formula  space group  method  formation energy per atom [eV/atom]
tetragonal Ba3FeSbO7  I4mm  r2SCAN+U  -2.50